First-principles data

DFT-r2SCAN gives Hf substituting for Sc in Mg7Sc (Fm-3m) (1 in 8) an a-axis lattice constant of 9.024 angstrom, an average distance from the dopant site to its 12 nearest neighbors of 3.146 angstrom and a relative change in volume per atom of -0.394 %.
DFT-HSE06 predicts that the (001) surface of VMo2 (I4/mmm) (18.4 Å film) has a computed E$_{gap}$ of 0.00 eV.